First-principles data

Mg2Y3In intermetallic (P-3m1); DFT-PBEsol; electronic DOS in a window of about ±0.4 eV centered on the Fermi energy 0.866 states/eV per atom